Crystal	Symmetry	Functional	Result
Co6Al5Si	Cmmm	r²SCAN	mean Bader basin volume V_Bader of Co 16.4 Å3; mean Bader basin volume V_Bader of Al 4.8 Å3; mean Bader basin volume V_Bader of Si 11.8 Å3
CaPu2B10O19	C2	r²SCAN shifted to the HSE06 gap	RI at 589 nm (along b) 1.67; 589 nm refractive index along an indicatrix axis inclined at 39° to a 1.67; principal refractive index at 589 nm (axis inclined 40° to c) 1.71